crystal; space group; case; functional; remark; result
HfNi2Ru4Zn; Amm2; -; DFT (r2SCAN); -; "transverse wave speed c_T in a polycrystalline solid 2.554 km s⁻¹; Debye characteristic temperature from elastic data 357.4 K"
(100)-oriented LaNiRuGe2 surface; I-4m2; 8.1 Å thin film; optB88-vdW; doubtful: it includes the strain energy of another functional's geometry; surface energy σ 1.5 J/m2